Formula, System, Method, Remark, Result
amorphous HfO2 surface with OH at an areal density of 6.7 nm⁻², "O atom (bonded to C, and to 2 Hf of the surface) of intact adsorbed butanal, surface concentration Γ = 0.84 nm⁻²", r2SCAN ΔSCF on r2SCAN+rVV10 geometries, "its lab check passed, but had no case like this; one small patch, and a learned potential made the glass; a bond of the surface opens", "binding energy E_b of the oxygen 1s level with respect to the vacuum level of the surface without adsorbates (calibrated to one measured line) 535.89 eV; O 1s core-level shift with respect to the substrate line 1.54 eV; O 1s core-level shift excluding final-state screening, relative to the same line of the substrate 0.87 eV; ΔBE_final(O 1s) vs. substrate peak 0.67 eV"
α-cristobalite SiO2(101) surface with 4.9 single silanol groups per nm², "O atom (in a molecule with no bond to the surface; bonded to S) of intact adsorbed MeSO3H, surface concentration Γ = 0.61 nm⁻²", HSE06 ΔSCF on r2SCAN+rVV10 geometries, "its lab check passed, but had no case like this", binding energy E_b of the oxygen 1s level with respect to the vacuum level of the surface without adsorbates (calibrated to one measured line) 537.81 eV; O 1s core-level shift with respect to the substrate line -0.14 eV
bare α-Al2O3(0001), "surface O atom (bonded to 2 Al, and to C of the adsorbate; 0.5 Å above the adsorbate-free surface's top heavy atom) beside reacted CF2 (split into CF (on Al and O) and F (on Al)), coverage 0.73 per nm²", HSE06 ΔSCF on r2SCAN+rVV10 geometries, "its lab check passed, but had no case like this; other products may be lower", binding energy E_b of the oxygen 1s level with respect to the vacuum level of the surface without adsorbates (calibrated to one measured line) 538.54 eV; O 1s core-level shift with respect to the substrate line 3.30 eV